Computed values

| Crystal | Symmetry | Theory | Hole mass (harmonic mean over directions) [m_e] |
|---|---|---|---|
| Zn₆S₃SeTe₂ | Cm | PBEsol | 0.273 |